HfO₄Zr [P2₁, No. 4], arsenic interstitial, an ordered alloy, in the growth that favours it most, with chemical potentials relative to the elements of 0 eV for As by r2SCAN with HSE06 band edges (remark: a lower state may be missing; not checked against measurements) → E_f(q = +4, E_F = E_VBM) -3.56 eV, E_f(q = +3, E_F = E_VBM) -2.29 eV